Calculations on an O atom (bonded to 1 In, 1 Ga and 2 Zn; 2.42 Å from the defect) at an O vacancy holding one H (charge -1; as H on metal; the missing O was bonded to 2 In and 1 Zn; nearest metals In at 2.0 Å, In at 2.1 Å, Zn at 2.4 Å, Ga at 2.8 Å and Ga at 2.9 Å) in non-crystalline InGaZnO4 with HSE06 on r2SCAN geometries (remark: such values missed their lab check; a learned potential made the glass; metals trap two of the electrons, and in HSE06 such forms are almost never as stable as charge +1) yield a quadrupole coupling C_Q of ¹⁷O of 2.87 MHz.